Calculated properties

* bcc-W(110)/TaN/bcc-W(110) with a roughly 5 Å melt-quenched TaN layer, best of 3 small samples by total energy, bottom/middle/top order, close-packed rows ∥ close-packed rows: DFT-r2SCAN (remark: a learned potential made the glass; the film has reacted with the leads) bottom W net Bader charge per unit interface area -0.4 e/nm², net Bader charge per unit area of the TaN -2.8 e/nm², electrons lost per unit area by the upper W (Bader analysis, negative if gained) 3.2 e/nm²
* bcc W(110) / one sheet of graphene / bcc W(110) junction, ordered from the bottom up, 8:11:8 surface-cell coincidence, maximum strain 2%, close-packed rows of each crystal rotated from the preceding one's by 11° then 11°, zigzag rows for the 2D layer: r2SCAN+rVV10 (remark: an idealized interface; a layer is distorted or partly rebuilt) bottom W net Bader charge per unit interface area 3.2 e/nm², net Bader charge per area of the graphene -6.3 e/nm², electrons lost per unit area by the upper W (Bader analysis, negative if gained) 3.2 e/nm²
* bcc-W(110)/Ta2N/bcc-W(110) with a roughly 10 Å melt-quenched Ta2N layer, best of 3 small samples by total energy, bottom/middle/top order, close-packed rows ∥ close-packed rows: DFT-r2SCAN (remark: a learned potential made the glass; the film is partly ordered) bottom W net Bader charge per unit interface area 0.9 e/nm², net Bader charge per unit area of the Ta2N -0.9 e/nm², electrons lost per unit area by the upper W (Bader analysis, negative if gained) 0.1 e/nm²
* the bcc W(110) / 7 atomic planes of bcc Ta(110) / bcc W(110) junction, listed from the bottom up, strained by up to 2.7%, close-packed rows parallel: DFT-r2SCAN (remark: an idealized interface) bottom W net Bader charge per unit interface area -3.1 e/nm², net Bader charge per unit area of the Ta 6.3 e/nm², electrons lost per unit area by the upper W (Bader analysis, negative if gained) -3.1 e/nm²
* bcc-W(110)/W2C/bcc-W(110) with a roughly 10 Å melt-quenched W2C layer, best of 3 small samples by total energy, bottom/middle/top order, close-packed rows ∥ close-packed rows: DFT-r2SCAN (remark: a learned potential made the glass; the film has reacted with the leads) bottom W net Bader charge per unit interface area 2.8 e/nm², net Bader charge per unit area of the W2C -5.7 e/nm², electrons lost per unit area by the upper W (Bader analysis, negative if gained) 2.9 e/nm²
* bcc W(110) / 1 atomic plane of bcc Mo(110) / bcc W(110) junction, layers bottom-up, max. strain 0.4%, close-packed directions parallel: DFT-r2SCAN (remark: an idealized interface) bottom W net Bader charge per unit interface area -0.8 e/nm², net Bader charge per unit area of the Mo 1.6 e/nm², electrons lost per unit area by the upper W (Bader analysis, negative if gained) -0.8 e/nm²
* bcc W(110) / D513 Ni2Al3(11-20) junction, bottom-to-top order, 9:2 surface-cell match, maximum strain 1.6%, 12° twist between close-packed rows of successive crystals: DFT-r2SCAN (remark: an idealized interface) bottom W net Bader charge per unit interface area -2.8 e/nm², net Bader charge per unit area of the upper Ni2Al3 2.8 e/nm²
* bcc W(110) / Si-terminated fluorite NiSi2(111) junction, bottom-to-top order, 15:8 surface-cell match, maximum strain 2%, 5° twist between close-packed rows of successive crystals: DFT-r2SCAN (remark: an idealized interface) bottom W net Bader charge per unit interface area 1.9 e/nm², net Bader charge per unit area of the upper NiSi2 -1.9 e/nm²